Calculated properties

[optB88-vdW on rev-vdW-DF2 geometries] adsorbate-free Ni(111) surface, ordered monolayer of the alkyne C20H38 (R-C≡CH → RCC* + ½ H2, R = octadecyl), 5.5 molecules per nm², 2 per cell (remark: not checked against measurements; uncertain by about 0.2 μB): change in the ferromagnetic slab's spin moment on coating = -1.2 μB per molecule